Computed values

According to transition-state theory on HSE06-D3(BJ)//r2SCAN+rVV10 with a ωB97M-V cluster correction, the etch step (*Si)2SiCl2 + H2O(g) → (*Si)SiCl2(OH) + *SiH (H2O breaking the Si-Si back bond; once the site has reacted with 1 Cl2) on Cl-Si(100) surface (2×1, 1 Cl on each dimer atom) (cell area 1.18 nm²) (remark: r2SCAN+rVV10 missed its lab check on barriers; includes the strain of a crowded layer) has a log10 reaction rate (s⁻¹ per free site, from gas, 1 Torr, 25 °C) of -2.3, a log10 reaction rate (s⁻¹ per free site, from gas, 1 Torr, 250 °C) of -0.8, a log10 reaction rate (s⁻¹ per free site, from gas, 1 Torr, 600 °C) of 0.1 and a decadic logarithm of the barrier-crossing rate constant in s⁻¹ from the adsorbed state at 25 °C of 3.4.